Calculated properties

At the r2SCAN level, lithium substituting for gallium in wurtzite gallium nitride (charge -2, C3v symmetry, local vibrational mode: the 2nd highest of 7, mostly of atoms other than the defect's Li) (remark: may lie within the host's longitudinal optical band) shows a fraction of the mode's kinetic energy on an N atom 2.02 Å from the defect's Li (largest fraction among 3 such atoms) of 0.23, a kinetic energy distribution (KED) fraction for the 2nd most contributing of 3 N atoms located 2.02 Å from the defect Li of 0.23 and a fractional contribution to the mode's kinetic energy from the 3rd largest contributor of 3 nitrogen atoms 2.02 Å from the defect's lithium of 0.23.